DFT results

SrY2F8 (space group C2), O substituting for F (site 3 of 4), 1 in 24 by DFT-r2SCAN (remark: doubtful) -> calculated max. energy gap near E_F 4.170 eV
YZr2Pt9 (space group P4/mmm, tetragonal), neutral Pt vacancy (site 3 of 4), 24-atom supercell, referenced to the pure elements by PET-OMat-S (machine-learned potential) -> defect formation enthalpy ΔH_f 2.22 eV
BaCoF6 (space group R-3m), neutral F vacancy, 32-atom cell, from the pure elements by DFT-r2SCAN -> defect formation enthalpy ΔH_f 1.50 eV
PdAs2O6 (space group P-31m, trigonal), (11-20) face, 7.3 Å slab by DFT-PBEsol (remark: doubtful: the gap is so narrow that the bands may be crossed or inverted) -> calculated minimum direct band gap 0.178 eV
rutile TiO2 (space group P42/mnm) by DFT-r2SCAN -> second-order elastic constant C44 129.0 GPa, Poisson's ratio (Voigt–Reuss–Hill average) 0.282 [expt.: C44 = 125 GPa (rutile, single crystal, 293 K), Poisson's ratio = 0.28 (rutile)]
Sr3NbTi2O9 (space group P-3m1, trigonal), S-on-O substitution (next to 2 Ti), substituted fraction x = 1/27 by DFT-PBEsol -> electronic DOS in a window of about ±0.4 eV centered on the Fermi energy 0.188 states/eV per atom
MnAgAl2 (space group P4/mmm), (110) surface, 5.9 Å film by PET-OMat-S (machine-learned potential) -> E_surf 1.34 J/m^2
Mo7Ag (space group P4/mmm, tetragonal), neutral Mo vacancy (site 1 of 3), 32-atom host supercell by r²SCAN+rVV10 -> electronic DOS in a window of about ±0.4 eV centered on the Fermi energy 0.782 states/eV per atom
B3PAsSb (space group Cm), (010) surface, 8.5 Å film by MS1 -> ionization potential (IP) 5.56 eV
GaAl2As3 (space group Pmn21), (100) surface, 12.1 Å film by DFT-HSE06 -> ionization potential (IP) 5.67 eV
La3AgAl3Ge2 (space group P31m, trigonal), neutral Ge-on-Al antisite defect, 27-atom host supercell by DFT (LDA) -> electronic DOS in a window of about ±0.4 eV centered on the Fermi energy 0.415 states/eV per atom
TaSnS3Se (space group P3m1, trigonal), Ga-on-Sn substitution, substituted fraction x = 1/4 by optB88-vdW -> electronic DOS in a window of about ±0.4 eV centered on the Fermi energy 0.404 states/eV per atom
MnFe3Ni (space group R3m) by HSEsol -> net spin moment 2.21 μ_B/atom
SrMg2I6 (space group C2/m, monoclinic), freestanding sheet, 2L by rev-vdW-DF2 -> E_vac − E_CBM 3.18 eV
ordered Hf0.5Zr0.25Ti0.25Se2 (space group C2/m, monoclinic), freestanding sheet, 2L by rVV10 -> orientationally averaged effective hole mass (harmonic average) 0.261 m_e
Y2Cu3Zn4Al (space group P-4m2, tetragonal) by r²SCAN+SOC -> electronic DOS in a window of about ±0.4 eV centered on the Fermi energy 0.498 states/eV per atom